According to r²SCAN, an O atom (bonded to 2 In, 1 Ga and 1 Zn; to 3 In and 1 Zn without the defect; 3.80 Å from the defect) at an O vacancy holding one H (charge -1; as H on metal; the missing O was bonded to 3 In and 1 Zn; nearest metals Zn at 1.5 Å, Zn at 1.7 Å, Zn at 1.8 Å, Zn at 2.4 Å and Zn at 3.2 Å) in amorphous-phase InGaZnO4 (remark: not checked against measurements; a learned potential made the glass; metals trap two of the electrons, and in HSE06 such forms are almost never as stable as charge +1; includes a lasting rearrangement of the glass; without the cell's charged background, about 0.2 eV higher per unit of positive charge; with the core hole its sign may differ) has an initial-state O 1s core-level shift (CLS) from the mean O binding energy in the defect-free film of -0.38 eV and an initial-state ΔBE(O 1s) vs. the same atom without the defect of -0.25 eV.
According to r²SCAN, an O atom (bonded to 2 In and 1 Ga; 3.39 Å from the defect) at interstitial H (charge +1; as a hydroxyl; nearest metals Zn at 2.3 Å, In at 2.5 Å, Zn at 2.6 Å, In at 2.6 Å and In at 2.8 Å) in In-Ga-Zn oxide (amorphous, 2:2:1 metal atomic ratio) (remark: not checked against measurements; a learned potential made the glass; without the cell's charged background, about 0.2 eV higher per unit of positive charge; with the core hole its sign may differ) has an initial-state O 1s core-level shift (CLS) from the mean O binding energy in the defect-free film of -0.41 eV and an initial-state ΔBE(O 1s) vs. the same atom without the defect of 0.00 eV.